Calculated properties

DFT-r2SCAN run on BaLaNpO6 in P-31c finished: Ba 5p electron count per atom (filled states) = 5.9, mean energy of the filled barium 5p states measured from the valence band edge = -10.48 eV, La 5d electron count per atom (filled states) = 1.1, mean energy of the filled lanthanum 5d states measured from the valence band edge = -2.20 eV, La 4f electron count per atom (filled states) = 0.2, mean energy of the filled lanthanum 4f states measured from the valence band edge = -1.21 eV
DFT-r2SCAN run on Mg2Ag3Sn2 in Immm finished: L* = 81, a* = 2, yellowness (b*) = -6, C* value in CIELAB color space = 6
r²SCAN+U shifted to the HSE06 gap run on Ba3MnSb2O9 in P-3m1 finished: n(0) = 2.10, optical dielectric constant = 4.42, index of refraction n for 589 nm light = 2.17, Δn(λ → ∞) = 0.042, birefringence at a wavelength of 589 nm = 0.159, optical absorption edge at 1 μm⁻¹ (direct transitions only) = 1.59 eV
r²SCAN shifted to the HSE06 gap run on Ca3Al2N4 in Pnnm finished: n(0) = 2.19, optical dielectric constant = 4.80, index of refraction n for 589 nm light = 2.28, Δn(λ → ∞) = 0.080, birefringence at a wavelength of 589 nm = 0.097, Abbe no. = 18